DFT results

[r2SCAN] SnO2 (P42/mnm) with Pb on 4.17% of the Sn sites (1.1×10²¹ cm⁻³), periodic array of neutral dopants, at the undoped r2SCAN lattice, no spin-orbit coupling (remark: not checked against measurements): number of free carriers per dopant atom in the host bands = 0.00
[r2SCAN] Sn-doped 3C-SiC (F-43m) with 3.7% of the C sites substituted (1.8×10²¹ cm⁻³), neutral dopants arranged periodically, fixed undoped r2SCAN cell, without spin-orbit interaction (remark: not checked against measurements): number of free carriers per dopant atom in the host bands = 0.00
[HSE06 on r²SCAN geometries] 3C-SiC (F-43m) with Al on 3.12% of the C sites (1.5×10²¹ cm⁻³), periodic array of neutral dopants, at the undoped r2SCAN lattice, no spin-orbit coupling (remark: not checked against measurements; one dopant per cell can't show mixed charge states): number of free carriers per dopant atom in the host bands = 0.00
[r2SCAN] hexagonal ZnO (P63mc) with Cd substituting for 6.25% of the Zn atoms (2.6×10²¹ cm⁻³), neutral dopants arranged periodically, fixed undoped r2SCAN cell, without spin-orbit interaction (remark: not checked against measurements): number of free carriers per dopant atom in the host bands = 0.00
[LAK on r²SCAN geometries] SiGe (F-43m) with Pb on 3.12% of the Ge sites (7.3×10²⁰ cm⁻³), ordered alloy, periodic array of neutral dopants, at the undoped r2SCAN lattice, no spin-orbit coupling (remark: not checked against measurements): number of free carriers per dopant atom in the host bands = 0.00
[r2SCAN] GaAs (F-43m) with Bi on 1.56% of the As sites (3.4×10²⁰ cm⁻³), periodic array of neutral dopants, at the undoped r2SCAN lattice, no spin-orbit coupling (remark: not checked against measurements): number of free carriers per dopant atom in the host bands = 0.00
[LAK on r²SCAN geometries] hexagonal ZnO (P63mc) with Se substituting for 2.78% of the O atoms (1.2×10²¹ cm⁻³), neutral dopants arranged periodically, fixed undoped r2SCAN cell, without spin-orbit interaction (remark: not checked against measurements): number of free carriers per dopant atom in the host bands = 0.00
[r2SCAN] SnO₂ (tetragonal, P42/mnm) with 2.08% Ce occupancy of the Sn site (5.7×10²⁰ cm⁻³), neutral dopants arranged periodically, fixed undoped r2SCAN cell, without spin-orbit interaction (remark: not checked against measurements): number of free carriers per dopant atom in the host bands = 0.00
[r2SCAN] SnO₂ (tetragonal, P42/mnm) with 2.08% Ti occupancy of the Sn site (5.7×10²⁰ cm⁻³), neutral dopants arranged periodically, fixed undoped r2SCAN cell, without spin-orbit interaction (remark: not checked against measurements): number of free carriers per dopant atom in the host bands = 0.00
[r2SCAN] SiGe (F-43m) with Pb on 6.25% of the Ge sites (1.5×10²¹ cm⁻³), ordered alloy, periodic array of neutral dopants, at the undoped r2SCAN lattice, no spin-orbit coupling (remark: not checked against measurements): number of free carriers per dopant atom in the host bands = 0.00
[TASK on r²SCAN geometries] 3C-SiC (F-43m) with In on 3.12% of the C sites (1.5×10²¹ cm⁻³), periodic array of neutral dopants, at the undoped r2SCAN lattice, no spin-orbit coupling (remark: not checked against measurements; one dopant per cell can't show mixed charge states): number of free carriers per dopant atom in the host bands = 0.00
[LAK on r²SCAN geometries] F-43m 3C-SiC with 0.926% Sn occupancy of the C site (4.5×10²⁰ cm⁻³), neutral dopants arranged periodically, fixed undoped r2SCAN cell, without spin-orbit interaction (remark: not checked against measurements): number of free carriers per dopant atom in the host bands = 0.00
[TASK on r²SCAN geometries] GaAs (F-43m) with Bi on 3.12% of the As sites (6.9×10²⁰ cm⁻³), periodic array of neutral dopants, at the undoped r2SCAN lattice, no spin-orbit coupling (remark: not checked against measurements): number of free carriers per dopant atom in the host bands = 0.00
[r2SCAN] Ia-3 In₂O₃ containing 1.9×10²¹ Tl atoms/cm³ in place of 6.25% of the In atoms, uncharged dopants in a regular array, each next to 6 oxygen atoms, r2SCAN lattice as before doping, point symmetry 2 at the dopant, SOC ignored (remark: not checked against measurements; another form is close in energy, and other methods may prefer it): number of free carriers per dopant atom in the host bands = 0.00
[HSE06 on r²SCAN geometries] SnO₂ (tetragonal, P42/mnm) with 3.12% Ce occupancy of the Sn site (8.6×10²⁰ cm⁻³), neutral dopants arranged periodically, fixed undoped r2SCAN cell, without spin-orbit interaction (remark: not checked against measurements): number of free carriers per dopant atom in the host bands = 0.00, theoretical Eg (undoped host) = 2.827 eV, theoretical E_LUMO − E_HOMO of the doped cell over the sampled k-points = 3.015 eV
[r2SCAN] heavily doped InGaZnO₄ (R3m) in which 1.4×10²¹ magnesium atoms per cm³ replace 11.1% of the zinc atoms, crystal with separate Ga and Zn layers, neutral dopants in a periodic supercell, undoped r2SCAN lattice parameters, without SOC (remark: not checked against measurements): number of free carriers per dopant atom in the host bands = 0.00
[LAK on r²SCAN geometries] SiGe (F-43m) with 6.25% of the Si atoms replaced by Pb (1.5×10²¹ cm⁻³), non-SOC calculation, ordered alloy host at its undoped r2SCAN lattice constants, periodic neutral impurity array (remark: not checked against measurements): number of free carriers per dopant atom in the host bands = 0.00
[HSE06 on r²SCAN geometries] SnO2 (P42/mnm) with Hf on 3.12% of the Sn sites (8.6×10²⁰ cm⁻³), periodic array of neutral dopants, at the undoped r2SCAN lattice, no spin-orbit coupling (remark: not checked against measurements): number of free carriers per dopant atom in the host bands = 0.00, theoretical Eg (undoped host) = 2.827 eV, theoretical E_LUMO − E_HOMO of the doped cell over the sampled k-points = 2.942 eV
[TASK on r²SCAN geometries] F-43m 3C-SiC with 0.926% Ge occupancy of the Si site (4.5×10²⁰ cm⁻³), neutral dopants arranged periodically, fixed undoped r2SCAN cell, without spin-orbit interaction (remark: not checked against measurements): number of free carriers per dopant atom in the host bands = 0.00
[HSE06 on r²SCAN geometries] Ge-doped 3C-SiC (F-43m) with 3.7% of the C sites substituted (1.8×10²¹ cm⁻³), neutral dopants arranged periodically, fixed undoped r2SCAN cell, without spin-orbit interaction (remark: not checked against measurements): number of free carriers per dopant atom in the host bands = 0.00, theoretical Eg (undoped host) = 2.224 eV, theoretical E_LUMO − E_HOMO of the doped cell over the sampled k-points = 1.353 eV
[r2SCAN] Ge-doped 3C-SiC (F-43m) with 6.25% of the C sites substituted (3.0×10²¹ cm⁻³), neutral dopants arranged periodically, fixed undoped r2SCAN cell, without spin-orbit interaction (remark: not checked against measurements): number of free carriers per dopant atom in the host bands = 0.00
[r2SCAN] N-substituted GaAs (F-43m, 3.12% N occupancy on the As site, 6.9×10²⁰ cm⁻³), neutral dopants arranged periodically, fixed undoped r2SCAN cell, without spin-orbit interaction (remark: not checked against measurements): number of free carriers per dopant atom in the host bands = 0.00
[r2SCAN] hexagonal SiC (4H, P6₃mc) with 1.0×10²¹ Al atoms/cm³ occupying 2.08% of the C positions, neutral dopants periodically arranged on hexagonal sites (4 Si neighbors, symmetry 3m), undoped lattice constants from r2SCAN, SOC omitted (remark: not checked against measurements; another form is close in energy, and other methods may prefer it; one dopant per cell can't show mixed charge states): number of free carriers per dopant atom in the host bands = 0.00
[r2SCAN] Si3Ge (P-4m2) with Sn on 2.08% of the Si sites (7.5×10²⁰ cm⁻³), ordered alloy, periodic array of neutral dopants, site beside 2 Si and 2 Ge, at the undoped r2SCAN lattice, site symmetry mm2, no spin-orbit coupling (remark: not checked against measurements; another form is close in energy, and other methods may prefer it): number of free carriers per dopant atom in the host bands = 0.00